Compound & Space group & Case & Method & Remark & Change in charged-state formation energy at E$_F$ = VBM, q = +2, hydrostatic ΔV/V = +1.5% [meV] & Formation energy at -2% (001) biaxial strain relative to the unstrained crystal, charge state +2, Fermi level at the valence band maximum [meV] & Formation energy at +2% (001) biaxial strain relative to the unstrained crystal, charge state +2, Fermi level at the valence band maximum [meV] \\
\hline
HfZrO$_4$ & Pc & Si at the Hf position adjacent to W at the Hf position (Si$_{Hf}$–W$_{Hf}$), an ordered alloy, in its lowest form at each charge & HSE06 & it may have changed its form; not checked against measurements & 4 & -163 & -419 \\